Simulation summary

Crystal & Space group & System & Theory & Ionization potential [eV] \\
\hline
MoTe2 (molybdenum ditelluride) & - & nanosheet & r²SCAN+rVV10 & 5.10 \\
ordered GaP0.5As0.5 & P3m1, no. 156 & (11-20)-oriented surface, slab thickness = 3.9 Å & HSE06@PBE & 6.07 \\